According to r2SCAN meta-GGA, Tl2UTe2O8 [P-1] has an electron occupation of the 5f subshell per uranium atom of 2.5, a DOS-weighted average of E − E_VBM over occupied U 5f states of -2.14 eV, an electron occupation of the 5s subshell per tellurium atom of 1.3, a DOS-weighted average of E − E_VBM over occupied Te 5s states of -8.26 eV, an electron occupation of the 5p subshell per tellurium atom of 1.9 and a DOS-weighted average of E − E_VBM over occupied Te 5p states of -4.06 eV.
At the r2SCAN meta-GGA level, KCa7Si3O12F3 [P31c] shows an electron occupation of the 2p subshell per fluorine atom of 5.8 and a DOS-weighted average of E − E_VBM over occupied F 2p states of -3.35 eV.
According to r2SCAN meta-GGA, CaCuAuGa2 [I-4m2] has an electron occupation of the 3d subshell per copper atom of 9.7, an occupied Cu 3d band centre relative to E_F of -3.04 eV, an electron occupation of the 5d subshell per gold atom of 9.6, an occupied Au 5d band centre relative to E_F of -5.25 eV, an electron occupation of the 4s subshell per gallium atom of 1.4 and an occupied Ga 4s band centre relative to E_F of -6.65 eV.
According to r2SCAN+rVV10, BiInBr4 [C2/c] has an electron occupation of the 6s subshell per bismuth atom of 2.0, a DOS-weighted average of E − E_VBM over occupied Bi 6s states of -10.28 eV, an electron occupation of the 6p subshell per bismuth atom of 2.0, an electron occupation of the 5s subshell per indium atom of 1.9, a DOS-weighted average of E − E_VBM over occupied In 5s states of -2.31 eV and an electron occupation of the 5p subshell per indium atom of 0.9.
According to r2SCAN meta-GGA, CrMn2Ni9 [P4/mmm] has an electron occupation of the 3d subshell per chromium atom of 5.2, an occupied Cr 3d band centre relative to E_F of -2.15 eV, an electron occupation of the 3d subshell per manganese atom of 5.7, an occupied Mn 3d band centre relative to E_F of -2.56 eV, an electron occupation of the 3d subshell per nickel atom of 8.8 and an occupied Ni 3d band centre relative to E_F of -2.18 eV.
At the r2SCAN+rVV10 level, CuC2N3 [Cmcm] shows an electron occupation of the 3d subshell per copper atom of 9.6, a DOS-weighted average of E − E_VBM over occupied Cu 3d states of -1.12 eV, an electron occupation of the 2p subshell per carbon atom of 1.9, a DOS-weighted average of E − E_VBM over occupied C 2p states of -5.29 eV, an electron occupation of the 2p subshell per nitrogen atom of 3.5 and a DOS-weighted average of E − E_VBM over occupied N 2p states of -4.67 eV.
At the r2SCAN+rVV10 level, SrAg2GeSe4 [I222] shows an electron occupation of the 4d subshell per silver atom of 9.8, a DOS-weighted average of E − E_VBM over occupied Ag 4d states of -4.65 eV, an electron occupation of the 4s subshell per germanium atom of 1.3, a DOS-weighted average of E − E_VBM over occupied Ge 4s states of -11.03 eV, an electron occupation of the 4p subshell per germanium atom of 2.3 and an electron occupation of the 4p subshell per selenium atom of 4.8.
According to r2SCAN+rVV10, Cs2Ni3Se4 [Fmmm] has an electron occupation of the 5p subshell per cesium atom of 6.0, a DOS-weighted average of E − E_VBM over occupied Cs 5p states of -9.09 eV, an electron occupation of the 3d subshell per nickel atom of 8.8, a DOS-weighted average of E − E_VBM over occupied Ni 3d states of -1.44 eV, an electron occupation of the 4p subshell per selenium atom of 4.7 and a DOS-weighted average of E − E_VBM over occupied Se 4p states of -3.46 eV.
At the r2SCAN+rVV10 level, CaCo [R-3m] shows an electron occupation of the 3d subshell per cobalt atom of 8.0 and an occupied Co 3d band centre relative to E_F of -2.13 eV.
According to r2SCAN meta-GGA, Sr2In7Sn [P-4m2] has an electron occupation of the 5p subshell per tin atom of 2.7 and an occupied Sn 5p band centre relative to E_F of -3.23 eV.
At the r2SCAN+U level, CuAl2Si2O7F2 [Pnma] shows an electron occupation of the 3d subshell per copper atom of 9.2, a DOS-weighted average of E − E_VBM over occupied Cu 3d states of -2.86 eV, an electron occupation of the 3p subshell per aluminum atom of 0.6, a DOS-weighted average of E − E_VBM over occupied Al 3p states of -4.80 eV, an electron occupation of the 3p subshell per silicon atom of 0.9 and a DOS-weighted average of E − E_VBM over occupied Si 3p states of -4.64 eV.
At the r2SCAN meta-GGA level, RuAl6 [Cmcm] shows an electron occupation of the 4d subshell per ruthenium atom of 7.7, an occupied Ru 4d band centre relative to E_F of -3.31 eV, an electron occupation of the 3p subshell per aluminum atom of 2.1 and an occupied Al 3p band centre relative to E_F of -4.48 eV.